Simulation summary

r2SCAN meta-GGA gives B in an interstitial position in cubic yttrium oxide (Ia-3, no. 206) (in the lowest form on its migration path) (remark: a rival form or path lies close; not checked against measurements) a min eig(P_ij), elastic dipole tensor, q = +3, E_F − E_VBM = 0 (positive for expansion) of 7.8 eV, an elastic dipole tensor, middle principal component, q = +3, E_F at VBM, positive if the defect expands the lattice of 11.4 eV and an elastic dipole tensor, max. principal value (q = +3, E_F at VBM, > 0 for expansion) of 14.1 eV.

r2SCAN meta-GGA predicts that a free-standing 0.76 nm thick (100) film of Rh (Fm-3m) (4 atomic layers, with 6.9 N atoms/nm² adsorbed in an ordered layer on the top face) (remark: this method missed its lab check on elements' work functions) has an electron work function W, mean of the top and bottom sides of 5.26 eV.